{"compound": "amorphous In-Ga-Zn oxide (In:Ga:Zn = 2:1:3)", "system": "Zn atom (bonded to 4 O; 3.88 Å from the defect) at interstitial H (charge -1; as a hydroxyl; nearest metals Zn at 2.5 Å, Zn at 2.5 Å, In at 2.7 Å, Ga at 2.7 Å and Zn at 3.2 Å)", "method": "HSE06 on r²SCAN geometries", "remark": "such values missed their lab check; a learned potential made the glass; it may ionize in a larger cell; metals trap two of the electrons, and in HSE06 such forms are almost never as stable as charge +1", "quadrupole coupling C_Q of ⁶⁷Zn [MHz]": 27.3}
{"compound": "amorphous indium zinc oxide with an atomic In:Zn ratio of 2:1", "system": "Zn atom (bonded to 4 O; 3.77 Å from the defect) at interstitial H (charge +1; as a hydroxyl; nearest metals In at 2.6 Å, In at 2.7 Å, In at 2.7 Å, Zn at 2.8 Å and In at 2.9 Å)", "method": "HSE06 on r²SCAN geometries", "remark": "such values missed their lab check; a learned potential made the glass; includes a lasting rearrangement of the glass", "quadrupole coupling C_Q of ⁶⁷Zn [MHz]": 36.0}
{"compound": "amorphous gallium zinc oxide with an atomic Ga:Zn ratio of 1:1", "system": "Zn atom (bonded to 4 O at 1.95 to 2.11 Å), melt-quench model no. 6, without defects", "method": "r2SCAN", "remark": "such values missed their lab check; a learned potential made the glass", "quadrupole coupling C_Q of ⁶⁷Zn [MHz]": 35.1, "field-gradient asymmetry η": 0.08}
{"compound": "amorphous indium zinc oxide with an atomic In:Zn ratio of 5:1", "system": "Zn atom (bonded to 4 O; 3.48 Å from the defect) at an O vacancy holding one H (charge -1; as H on metal; the missing O was bonded to 3 In; nearest metals In at 1.9 Å, In at 2.0 Å, In at 3.4 Å, In at 3.5 Å and Zn at 3.5 Å)", "method": "r2SCAN", "remark": "such values missed their lab check; a learned potential made the glass; it may ionize in a larger cell; metals trap two of the electrons, and in HSE06 such forms are almost never as stable as charge +1", "quadrupole coupling C_Q of ⁶⁷Zn [MHz]": 24.5, "field-gradient asymmetry η": 0.84}